r2SCAN predicts that an O atom (bonded to 1 In, 1 Ga and 1 Zn; 3.64 Å from the defect) at interstitial H (charge +1; as a hydroxyl; nearest metals Ga at 2.3 Å, Ga at 2.4 Å, In at 2.6 Å, Ga at 3.0 Å and Ga at 3.0 Å) in amorphous InGaZnO4 (cooled at 3 K/ps) (remark: such values missed their lab check; a learned potential made the glass) has a quadrupole coupling C_Q of ¹⁷O of 5.69 MHz and a field-gradient asymmetry η of 0.46.